DFT results

amorphous SiO2 with 4.1 OH/nm², Si2H6 adsorbed, 1.45 nm² supercell, gas pressure 10 Pa by transition-state theory on HSE06-D3(BJ)//r2SCAN+rVV10 (remark: not checked against measurements; one patch of a glass that a learned potential made; the slab has a lower form) → base-10 logarithm of the equilibrium fractional coverage of the intact adsorbate at 250 °C, without reactions -5.6
the reaction CH3CH* → CH3* + CH* on Al-terminated Al3Ti(110) by rev-vdW-DF2 (remark: not checked against measurements) → reaction energy for separately adsorbed reactants and products 0.15 eV
amorphous InGaZnO4, Zn atom (neighbours O at 1.88, 1.94 and 1.97 Å; nearest metal Zn at 2.95 Å; 2.09 Å from the defect) at an O vacancy (charge +1; the missing O was bonded to 1 In, 1 Ga and 1 Zn; nearest metals In at 1.9 Å, Zn at 2.1 Å, Ga at 2.3 Å, In at 3.0 Å and In at 3.4 Å) by DFT (r2SCAN) (remark: a learned potential made the glass; it may ionize in a larger cell; this form is never the stable one in HSE06) → spin-up minus spin-down s-electron count in the atomic PAW sphere 0.022 electrons, np↑ − np↓ within the atomic PAW sphere 0.024 electrons, d spin density integrated over the atom's PAW sphere 0.010 electrons
amorphous InZnO_x (In/Zn = 1/3), Zn atom (bonded to 4 O at 1.96 to 2.02 Å), undefected host, quenched structure no. 4 by HSE06 on r2SCAN geometries (remark: such values missed their lab check; a learned potential made the glass) → ⁶⁷Zn quadrupole coupling C_Q (eQV_zz/h) 11.8 MHz
In-Ga-Zn oxide (amorphous, 4:2:3 metal atomic ratio), Ga atom (with a share of the trapped electrons; neighbours O at 1.85, 1.90 and 1.95 Å; nearest metal In at 2.61 Å; 2.29 Å from the defect) at interstitial H (charge -1; as a hydroxyl; nearest metals Zn at 2.3 Å, Ga at 2.3 Å, Zn at 2.6 Å, Zn at 2.7 Å and In at 2.7 Å) by r2SCAN ΔSCF (remark: not checked against measurements; a learned potential made the glass; metals trap two of the electrons, and in HSE06 such forms are almost never as stable as charge +1; without the cell's charged background, about 0.2 eV higher per unit of positive charge) → core-electron binding energy shift ΔCEBE of Ga 2p from the Ga mean in the defect-free film -0.15 eV
sinoite (Si2N2O), F(O)-O(N) associate, charge -2, atom: O with 2 Si at 1.60 to 1.76 Å, 2.4 Å from the defect by HSE06 ΔSCF on r2SCAN geometries (remark: such values missed their lab check) → O 1s BE shift vs. pristine crystal -2.63 eV
two-atom system of uncharged Si and P in free space, zero of energy at infinitely separated atoms, lowest electronic state obtained by scalar-relativistic CCSD(T) (remark: not checked against measurements) → pair interaction energy at an interatomic distance of 0.4 Å 1032.2 eV, pair interaction energy at an interatomic distance of 0.45 Å 780.0 eV, pair interaction energy at an interatomic distance of 0.5 Å 574.0 eV, pair interaction energy at an interatomic distance of 0.6 Å 324.8 eV, pair interaction energy at an interatomic distance of 0.7 Å 196.4 eV, pair interaction energy at an interatomic distance of 0.8 Å 125.7 eV
gas-phase fragmentation [Si(O)H]⁺ (rearranged structure) → [SiH]⁺ + O by ωB97M-V//ωB97X-D3(BJ) (remark: not checked against measurements) → 0 K dissociation energy 7.69 eV
uncovered (110) face of molybdenum, C atom (in C4O4W; bonded to O and W) of the adsorbed product of the step W(CO)5* → W(CO)4* + CO* (earlier: W(CO)6 dissociates at its bond to CO), coverage = 0.89/nm2 by r2SCAN ΔSCF on r2SCAN+rVV10 geometries (remark: its lab check passed, but had no case like this; the product may have lower forms) → carbon 1s electron binding energy below the Fermi level after calibration against a single experimental peak 285.57 eV
rutile (TiO2), Ta(Ti) by hybrid DFT (HSE06) → d_min(Ta–O), q = +1 1.96 Å, displacement of Ta from the lattice site in charge state +1 0.01 Å, d_min(Ta–O), q = 0 1.95 Å, displacement of Ta from the lattice site in charge state 0 0.02 Å
gas-phase reaction GeCl3(OPh) → GeCl3 + OPh by PBE0-D3(BJ) (remark: not checked against measurements) → BDE at 298 K 263.2 kJ/mol, entropy change of the reaction at 298 K and 1 bar 187 J/(mol K)
V_N near the interfaces of SiO2 on polar-terminated GaN, GaN side of interface 1, the Ga-face (0001) of GaN facing SiO2, 1.3 Å in, 4 Ga neighbours by hybrid DFT (HSE06) (remark: one site in one model; the defect moves or rebonds away from this site) → total spin moment in charge state -1 0.00 μB, shortest Ga···Ga separation across the vacancy, charge state -1 3.24 Å
oxygen-doped wurtzite Al0.75Sc0.25N (6.25% of the anion sites) with 2.08% compensating cation vacancies, (0001) film, equibiaxial strain -3%, one SQS realization, cell contents Al35Sc12N45O3 by DFT (LDA) (remark: the same calculation in r2SCAN+rVV10 missed its lab check) → piezoelectric coupling coefficient kt^2 6.7 %
the gas-phase dissociative electron attachment e⁻ + Ta(NtBu)F → TaF⁻ + NtBu by ωB97M-V//ωB97X-D3(BJ) (remark: not checked against measurements; spin-contaminated) → thermochemical threshold at 0 K 5.20 eV
m-HfO2, B(i), total spin moment of 1 μB in the +2 charge state and 0 μB in the +1 charge state, with a metastable structure in the +2 charge state by hybrid DFT (HSE06) (remark: one charge is never the lowest (negative U); such energies were too low in their lab check) → vertical PL energy, conduction band electron captured by the defect at q = +2 1.31 eV, optical ionization energy (vertical) for electron detrapping from charge +1 4.15 eV
antiparallel bilayer of ZrS2 on H-MoTe2 sliding from AbA BaC to AbA CbA stacking, stacking sequence read from the bottom up, capital letters denote anions, lattice-matched by strain by HSE06-D3(BJ) on r2SCAN+rVV10 geometries (remark: not checked against measurements) → electrostatic potential step change (top − bottom, in vacuum) -86.6 mV, switchable P_2D (half the absolute change in vertical dipole per area) 0.384 pC/m